Calculated properties

We ran r²SCAN+rVV10 on MgIn2Ge2 (111) (P4/mbm, tetragonal) and found that its work function is 3.9 eV.